Formula & Symmetry & System & Method & Result \\
\hline
Ba2AgAuSb2 & P-6m2 & neutral Ag-on-Ba antisite, 24-atom cell & AM05 & density of states within about 0.4 eV of the Fermi energy 0.200 states/eV per atom \\
SrY3Zn4 & P4/mmm & neutral yttrium vacancy (V_Y) (site 3 of 3), 32-atom supercell & PBEsol & density of states within about 0.4 eV of the Fermi energy 0.731 states/eV per atom \\
Ta2TeSe2 & Pm & - & optB88-vdW & density of states within about 0.4 eV of the Fermi energy 0.402 states/eV per atom \\
BaTi4O6 & P4/mmm & bismuth incorporated on the titanium sublattice (Bi_Ti) (4-fold site), 1 out of 12 & PBEsol & density of states within about 0.4 eV of the Fermi energy 0.430 states/eV per atom \\
Ti2Ru3RhAl2 & Pmm2 & iron incorporated on the ruthenium sublattice (Fe_Ru) (next to 2 Al, 2 Rh, 4 Ru and 6 Ti), 1 out of 12 & HSE06 & density of states within about 0.4 eV of the Fermi energy 0.251 states/eV per atom \\
VNi12Sb3 & P4/mmm & aluminum incorporated on the nickel sublattice (Al_Ni) (site 5 of 5), 8.33% Al-doped & PBEsol & density of states within about 0.4 eV of the Fermi energy 0.788 states/eV per atom \\
Pd8TeS & P-4 & - & rev-vdW-DF2 & density of states within about 0.4 eV of the Fermi energy 0.555 states/eV per atom; ΔE_mix vs. P-421c Pd4S and P-421c Pd4Te 2.584 meV atom⁻¹ \\
Hf3ZrTaS10 & P3m1 & - & HSE06+D3(BJ) & density of states within about 0.4 eV of the Fermi energy 0.171 states/eV per atom \\